With SCAN0, we obtain for H2MgF4 [C2/m] a calculated smallest direct gap of 10.04 eV.

With MACE-MPA-0 (machine-learned potential), we obtain for the Hf-Nb compound HfNb11 [Immm] an energy of formation of 0.0 eV per atom.

Calculations on the Mo-Ir-Pt-Ni compound Mo4IrPt2Ni [Amm2] with TPSS (remark: doubtful: it includes the strain energy of another functional's geometry) yield an energy of formation of -0.1 eV per atom.

With DFT-HSE06, we obtain for Al2GeS [I-42d] (at a pressure of 4 GPa) a calculated smallest direct gap of 2.108 eV, a hole mass (harmonic mean over directions) of 0.520 m_e and a median energy of the optical transitions of 4.879 eV.

With r²SCAN+D3(BJ), we obtain for TiV3In2Ge2 (titanium vanadium indium germanide) [P3m1] an energy of formation of 0.1 eV per atom.

Calculations on Ca2CrP3 [P-1] (-1% biaxial strain in the (001) plane) with DFT (LDA) yield a density of states within about 0.4 eV of the Fermi level of 0.446 states/eV per atom.

Calculations on Sc4CoPd2Zn [R-3m] with DFT-PBEsol yield a calculated band gap of 0.0 eV.

Calculations on MgZn2Bi2 [P-3m1] with HSE12s yield a calculated band gap of 0.0 eV.

Calculations on CsPdO6Br [P312] ((11-20) biaxial strain, ε = +0.75%) with PET-OMat-S (machine-learned potential) yield an energy relative to the unstrained cell of 0.580 meV/atom and a mean in-plane stress, positive in tension of 0.710 GPa.

With DFT-r2SCAN, we obtain for Rb2LiCdF6 (rubidium lithium cadmium fluoride) [Fm-3m] (under biaxial strain of +1% in the (001) plane, other dimensions fixed) a density of states within about 0.2 eV of the Fermi level of 0.739 states/eV per atom, an energy relative to the unstrained cell of 0.524 meV/atom and a mean in-plane stress, positive in tension of 1.028 GPa.

With DFT-r2SCAN, we obtain for Al7As3Sb4 [R3] (in the unit cell of Ga7As3Sb4) a hole mass (harmonic mean over directions) of 0.241 m_e.

Calculations on Fe13Ge3 (iron germanide) [Pm-3m] (-3% [111] uniaxial strain) with DFT-HSE06 yield a density of states within about 0.4 eV of the Fermi level of 0.334 states/eV per atom, a spin polarisation near the Fermi level of -29.21 % and a largest spin moment on one atom of 3.134 μB.